SevenNet-0 (machine-learned potential) predicts that Ni3IrGe2Si2 (No. 107) (remark: doubtful: the cell and its end members may not have kept one structure) has an energy of mixing from Ni2GeSi and Ir2GeSi in the Pmm2 structure of -17.67 meV/atom.